SrHfB2O6 [R-3] | GGA-PBE | theoretical band gap 5.2 eV
AlMnMgH6 [F-43m] | r²SCAN | theoretical band gap 2.2 eV
Ta3Sc4N5 [P-3m1] | r²SCAN | theoretical band gap 0.0 eV
MoO2Cl2 [Pnma] | GGA-PBE | theoretical band gap 2.3 eV
BiCsGeS4 [P21] | HSE | theoretical band gap 2.6 eV [expt.: BiCsGeS4 (monoclinic): band gap 2.28 eV]
LiCl [P63/mmc] | r2SCAN0 | theoretical band gap 9.1 eV [expt.: LiCl (NaCl structure, Fm-3m): band gap 9.4 eV]
Ir6TaZr [Fm-3m] | r²SCAN | theoretical band gap 0.0 eV
HgMgRb2Br6 [C2/m] | HSE | theoretical band gap 3.0 eV